Simulation summary

[r2SCAN] LiAg2F4 in I4/mcm: calculated Eg = 0.7 eV
[r2SCAN] CsTl2AlF6 in I4/mmm: calculated Eg = 4.0 eV
[r2SCAN] Tl2HgSnS4 in I-42m: calculated Eg = 1.3 eV
[r2SCAN+rVV10] rock-salt ZrSe: calculated Eg = 0.0 eV
[HSE06] LaY3Be2O8 in P2_1: calculated Eg = 5.9 eV
[r2SCAN+rVV10] Zn2CoSe3·8H2O in P21: calculated Eg = 1.0 eV
[r2SCAN] KPdIrF7 in C2/c: calculated Eg = 0.5 eV
[HSE06] LaCuS2 in P2_1/c: calculated Eg = 2.3 eV
[PBE] TiMnGa in P6_3/mmc: calculated Eg = 0.0 eV
[HSE06] LuCl3 in P-31m: calculated Eg = 6.5 eV
[PBE] Rh4Te in P4/nmm: calculated Eg = 0.0 eV
[PBE+U] BaFeO3 in R3m: calculated Eg = 0.8 eV
[PBE0] LuAlF6 in Fm-3m: calculated Eg = 10.2 eV
[r2SCAN] Na5VO4(SO4) in Pmn2_1: calculated Eg = 4.6 eV
[PBE] titanium trichloride (TiCl3) in Cmcm: calculated Eg = 0.0 eV
[r2SCAN+rVV10] NaAlTe2 in Pna2_1: calculated Eg = 2.8 eV
[PBE] potassium hexafluoroiodate (KIF6) in Cmcm: calculated Eg = 4.3 eV
[HSE06] K5Au4Cl in R-3m: calculated Eg = 1.0 eV
[r2SCAN+rVV10] Li4CrO2F3 in P2_1/m: calculated Eg = 2.8 eV
[r2SCAN] Cs8I7 in Fm-3m: calculated Eg = 0.3 eV
[HSE06] barium tungstate (BaWO4) in P4/nbm: calculated Eg = 5.7 eV
[HSE06] AgHg4O4F in C2/c: calculated Eg = 2.0 eV
[r2SCAN+rVV10] Li5GeN3 in Pmmn: calculated Eg = 2.3 eV
[HSE06] FeAsTe in P2_1/c: calculated Eg = 1.5 eV